First-principles data

compound  system  functional  remark  segregation energy from the eighth atomic layer to the sixth atomic layer (negative if favourable) [eV]
clean GaAs(001)-c(4×4)α  neutral C atom on As's site, 1.28 nm² cell  RPBE//r²SCAN+rVV10  r2SCAN+rVV10 missed its lab check; may include the trapping of the dopant's carrier  -0.01